Calculated properties

Ag2 Hg1 Sb1 Te4 (I-42m, #121) by r2SCAN meta-GGA -> formation energy -0.06 eV per atom